When Mo<sub>7</sub>ZrBa<sub>24</sub>O<sub>48</sub> in P1 is calculated with r²SCAN, the shear modulus is 37 GPa and the Young's modulus is 99 GPa. When Sc<sub>2</sub>Cu<sub>2</sub>Ba<sub>4</sub>O<sub>9</sub> in Pmmm is calculated with r²SCAN, the shear modulus is 52 GPa and the Young's modulus is 135 GPa. We ran r²SCAN on TiLaSbO<sub>6</sub> in P312 and found that its shear modulus is 57 GPa and its Young's modulus is 150 GPa. When CdCa<sub>2</sub>SrO<sub>4</sub> in Cmmm is calculated with r²SCAN, the shear modulus is 61 GPa and the Young's modulus is 156 GPa. When ThSr<sub>2</sub>O<sub>4</sub> in Pbam is calculated with GGA-PBEsol, the shear modulus is 49 GPa and the Young's modulus is 126 GPa. We ran r²SCAN on VTa<sub>4</sub>Ge<sub>3</sub> in I4/mcm and found that its shear modulus is 111 GPa and its Young's modulus is 281 GPa. We ran r²SCAN on GaPd<sub>3</sub> in Pm-3m and found that its shear modulus is 42 GPa and its Young's modulus is 117 GPa. When Sc<sub>3</sub>CO<sub>2</sub> in C2/m is calculated with r²SCAN, the shear modulus is 133 GPa and the Young's modulus is 321 GPa.